## orthorhombic lanthanum aluminum oxide (No. 74)
PBE+D3 results
remark: doubtful: the cell is unstable against strain in DFT
Voigt–Reuss–Hill shear modulus: 87.98 GPa
Young's modulus (Voigt–Reuss–Hill average): 227.3 GPa
Poisson's ratio (Hill): 0.292
vL (polycrystal): 6.809 km/s
polycrystalline transverse sound velocity: 3.693 km/s
elastic-constant Debye temperature TD: 551.4 K